K2MgV2O7 (space group No. 136) was studied in r2SCAN+U, where its calculated least direct gap equals 4.09 eV. KBiO2 (space group C2/c) was studied in DFT-HSE06, where its calculated least direct gap equals 2.62 eV. (SF3)(BF4) (trifluorosulfonium tetrafluoroborate) (space group No. 198) was studied in HSE06+D3, where its calculated least direct gap equals 7.77 eV, its density equals 2.21 g/cm³ and its energy above competing phases equals 9 meV/atom. In experiments on KI (rocksalt, Fm-3m), the band gap is 6.0 eV. KI (potassium iodide) (space group No. 194) was studied in DFT-HSE06, where its calculated least direct gap equals 4.85 eV. Within DFT-HSE06, CsRbHfWO3(BO3)2 (space group No. 33) is found to have a calculated least direct gap of 3.95 eV. Within DFT-HSE06, Ga2SiO5 (space group P-1) is found to have a calculated least direct gap of 5.68 eV and a calculated band gap with spin-orbit coupling of 5.62 eV. Within DFT-HSE06, CsBiUO6 (space group No. 74) is found to have a calculated least direct gap of 2.37 eV, a density of 6.77 g/cm³ and an energy above competing phases of 55 meV/atom. Within DFT-HSE06, Tl2Sr2Pb2Mg3Ge4S16 (space group No. 122) is found to have a calculated least direct gap of 3.34 eV, a density of 4.33 g/cm³ and an energy above competing phases of 11 meV/atom. Within DFT-HSE06, AgHg2GaS4 (space group No. 121) is found to have a calculated least direct gap of 1.19 eV. Th2Hf2P2O5 (space group No. 139) was studied in DFT-HSE06, where its calculated least direct gap equals 0.64 eV and its calculated band gap with spin-orbit coupling equals 0.51 eV. Cu2HgSiTe3Se (space group No. 8) was studied in DFT-HSE06, where its calculated least direct gap equals 0.81 eV. Within DFT-HSE06, LuGeSe3 (space group No. 162) is found to have a calculated least direct gap of 1.86 eV and a calculated band gap with spin-orbit coupling of 1.86 eV. Within DFT-HSE06, K4Tl3Pd6Se12I (space group R3) is found to have a calculated least direct gap of 1.33 eV and a density of 5.62 g/cm³. Zn2SnP2Te (space group No. 119) was studied in DFT-HSE06, where its calculated least direct gap equals 1.32 eV. Within DFT-HSE06, AuGa5Te8 (space group No. 111) is found to have a calculated least direct gap of 0.98 eV. Within DFT-HSE06, Cu2GeO3 (space group No. 38) is found to have a calculated least direct gap of 2.55 eV, a density of 4.59 g/cm³ and an energy above competing phases of 164 meV/atom. Within DFT-HSE06, Sc2CS (space group No. 194) is found to have a calculated least direct gap of 1.31 eV, a density of 3.65 g/cm³ and an energy above competing phases of -68 meV/atom. Within r2SCANh, InGa2N3 (space group No. 9) is found to have a calculated least direct gap of 2.04 eV, a calculated band gap with spin-orbit coupling of 2.04 eV and an energy above competing phases of 30 meV/atom. Within DFT-r2SCAN, KBaInTe2 (space group R3m) is found to have a calculated least direct gap of 1.55 eV and a calculated band gap with spin-orbit coupling of 1.28 eV. Within DFT-HSE06, GaSO3Cl2F (space group No. 2) is found to have a calculated least direct gap of 6.01 eV. Within DFT-HSE06, YTe2 (space group No. 12) is found to have a calculated least direct gap of 1.54 eV. Within r2SCAN+rVV10, InSnSbS5 (space group No. 62) (treated as non-magnetic) is found to have a calculated least direct gap of 1.81 eV. AgScSe2 (space group No. 166) was studied in DFT-HSE06, where its calculated least direct gap equals 2.50 eV and its calculated band gap with spin-orbit coupling equals 1.76 eV. Cu3In8GaSe14 (space group No. 1) was studied in DFT-HSE06, where its calculated least direct gap equals 1.65 eV and its calculated band gap with spin-orbit coupling equals 1.56 eV.